Simulation summary

We ran rev-vdW-DF2//r²SCAN+rVV10 on the reaction Zn (adatom) + In (top layer) → Zn (top layer) + In (adatom) (an adatom's exchange into the top layer) on clean InAs(110) (1.57 nm² cell) (remark: not checked against measurements) and found that its ΔE_rxn is -0.35 eV.